Simulation summary

Crystal, Space group, Case, Functional, Result
PbLaAuSeTe2, Cmcm, -, GGA-PBEsol, lowest zone-center optical phonon frequency (negative if imaginary) 15.01 cm^-1
TiF, R-3m, -1% biaxial strain in the (0001) plane, r2SCAN+D3(BJ), lowest zone-center optical phonon frequency (negative if imaginary) 135.6 cm^-1
cubic Ir1 Si1 V1, F-43m, -, HSE, lowest zone-center optical phonon frequency (negative if imaginary) 260.1 cm^-1
trigonal Br1 H3 Sr2, P-3m1, -, SOGGA, static k value 10.7
Cs4TeSeS4, Cm, -, PET-OMat-S (machine-learned potential), mean atomic volume 38.3 Å^3/atom
InAlPAs, R3m, +2% biaxial strain in the (0001) plane, r²SCAN, mean atomic volume 25.0 Å^3/atom
tetragonal Cd1 Hg1 Te4 Zn2, I-4, -, PET-OMAD-S (machine-learned potential), "C44 23.97 GPa; VRH Poisson's ratio 0.326; speed of sound (longitudinal, polycrystalline) 3.234 km s⁻¹; transverse elastic wave velocity in the polycrystal 1.644 km s⁻¹; Θ_D (elastic) 174.6 K"
trigonal C4 Nb1 Si2 Ta1, P3m1, "-4.5% equibiaxial strain in (10-10), other strain components zero", HSE12s, strain-induced change in total energy 89.89 meV/atom; mean in-plane normal stress in the tension-positive convention -29.05 GPa